ZrPtS4 in P2/m, (100) biaxial strain, ε = -0.75%; r²SCAN; hole effective mass (harmonic mean over directions): 0.636 m₀
SrCdOTe in Cmcm; GGA-PBE; hole effective mass (harmonic mean over directions): 0.164 m₀
Si2GeO6 in C222, +3% biaxial strain in the (001) plane, other dimensions held; GGA-PBEsol (remark: doubtful); hole effective mass (harmonic mean over directions): 2.759 m₀
Zr2PtNiSn2 in R3m, uniaxially strained by -1.5% along [1-100]; r²SCAN; hole effective mass (harmonic mean over directions): 0.531 m₀